r2SCAN+rVV10//rev-vdW-DF2 run on Ru(cymene) adsorbed on Ru(0001), cymene: p-cymene (remark: the same calculation in rev-vdW-DF2 missed its lab check) finished: formation energy (against Ru(s), CH4(g) and H2(g)) = 8.39 eV
RPBE//rev-vdW-DF2 run on atomic Mo adsorbed on Mo(110) precovered with 10.7 O per nm², 1.12 nm² cell (remark: the same calculation in rev-vdW-DF2 missed its lab check on clean surfaces; the layer has a lower arrangement that the search missed) finished: formation energy (against Mo(s)) = 1.68 eV, change in adsorption energy from the clean surface (positive if weaker) = 0.69 eV
optB88-vdW//rev-vdW-DF2 run on CCC adsorbate on Rh(211) (remark: the same calculation in rev-vdW-DF2 missed its lab check) finished: formation energy (against CH4(g) and H2(g)) = 4.52 eV
DFT (r2SCAN) run on O interstitial in low-density amorphous InGaZnO4 (5.24 g/cm³), peroxide site, distances for charge 0: r(In–O_a) = 2.14, 2.15 Å, r(Zn–O_b) = 2.04 Å, r(In–O_b) = 2.28 Å, E_C − E_F = 0, ref. ½O2 (remark: a learned potential made the glass; not checked against measurements, and a related check on crystals missed; a single hole may be bound too weakly; one site in one model) finished: formation energy (charge -1) = -0.04 eV
optB88-vdW//rev-vdW-DF2 run on BHF adsorbate on Ir(211) (remark: the same calculation in rev-vdW-DF2 missed its lab check; some starts fell apart, so it may be short-lived) finished: formation energy (against BH3(g), HF(g) and H2(g)) = -2.70 eV
DD-PBE0 run on N_O in amorphous In-Ga-Zn-O (In:Ga:Zn = 2:2:1), O site originally coordinated by two Ga (1.85, 1.86 Å) and one In (2.25 Å), Fermi level at the CBM, referenced to ½N2 and ½O2 (remark: a learned potential made the glass; not checked against measurements, and a related check on crystals missed; one site in one model) finished: formation energy (charge +1) = 6.26 eV, formation energy (charge -1) = 3.69 eV
RPBE//rev-vdW-DF2 run on AlH3Br/Al3Sc(111) with mixed Al/Sc termination (remark: the same calculation in rev-vdW-DF2 missed its lab check; some starts fell apart, so it may be short-lived) finished: formation energy (against Al(s), HBr(g) and H2(g)) = -1.23 eV